ZnMg₂O₃ (Ama2, No. 40), (010)-oriented surface, 7.9 Å thick layer / HSE06 / calculated band gap: 3.89 eV
Cd3BPO7 (Cm) / r2SCAN / calculated band gap: 2.86 eV
AlInS₂Se (Cmc2₁, No. 36) / HSE12 / calculated band gap: 2.97 eV
CoNiPtSi3 (Pm) / BEEF-vdW / calculated band gap: 0.00 eV
ZnMg₂N₂ (C2/m, No. 12), (100)-oriented surface, 13.9 Å thick layer / HSE06 / calculated band gap: 1.54 eV
RhIr₄ (R3̄m, No. 166), (101̄1)-oriented surface, 4.7 Å thick layer / HSE06 / calculated band gap: 0.00 eV
HgCuAgSiS₄ (I4̄, No. 82), (100)-oriented surface, 13.8 Å thick layer / HSE06 / calculated band gap: 0.00 eV
ordered HgSe₀.₆Te₀.₄ (Imm2, No. 44), (100)-oriented surface, 8.9 Å thick layer / HSE06 (remark: doubtful: the cells may differ in a second way, such as a distortion that only some of them made, so their differences needn't come from the stated change) / calculated band gap: 1.32 eV
PdLaSb₂ (P4/nmm, No. 129), (100)-oriented surface, 8.9 Å thick layer / HSE06 / calculated band gap: 0.00 eV
KInSbH (R3m) / r2SCAN+D3(BJ) / calculated band gap: 1.29 eV
MoCaBa₂O₆ (C2/m, No. 12), (010)-oriented surface, 5.9 Å thick layer / r2SCAN (remark: doubtful) / calculated band gap: 2.93 eV
Al₂InSc₂N₅ (Imm2, No. 44), (010)-oriented surface, 4.4 Å thick layer / HSE12 / calculated band gap: 3.03 eV
HfTaS2Se2 (Cm), sheet, 2 layers / HSEsol / calculated band gap: 0.00 eV
V₄MgCaO₁₀ (Amm2, No. 38) / HSE06 / calculated band gap: 3.32 eV
NiIr₂, (001)-oriented film, approximately 12 Å thick, {110} in cubic notation, with rhodium replacing the outermost iridium / LDA / calculated band gap: 0.00 eV
Pt₃CaP (I4mm, No. 107), (100)-oriented surface, 6.0 Å thick layer / HSE06 / calculated band gap: 0.00 eV [lab value: bulk Pt3CaP (antiperovskite-based tetragonal, P4/nmm): band gap = 0 eV (a metal, no gap)]
GaSeF (Pnnm, No. 58), 2D slab, 1-layer-thick film / PBEsol+D3(BJ) / calculated band gap: 3.15 eV
Al₂BP₃ (Imm2, No. 44), (100)-oriented surface, 7.2 Å thick layer / LDA / calculated band gap: 0.83 eV
Sc2TaCo3 (P4/mmm) / HSE06 (remark: doubtful: the cell isn't fully relaxed) / calculated band gap: 0.00 eV
FeF₂ (iron(II) fluoride) (C2/m, No. 12), (110)-oriented surface, 3.7 Å thick layer / HSE06 (remark: not the ground state) / calculated band gap: 1.03 eV
FeTa₂O₆ (iron(II) tantalate) (C2/m, No. 12), (010)-oriented surface, 7.5 Å thick layer / PBEsol+DMFT / calculated band gap: 1.90 eV
MnCaF₆ (C2/m, No. 12) / HSE06 / calculated band gap: 5.60 eV
CoAuCu4Sn6 (C2/m), (100) surface, 18.7 Å film / HSE06 / calculated band gap: 0.00 eV
NaPb4B3N6 (Im-3m) / HSE06 / calculated band gap: 0.00 eV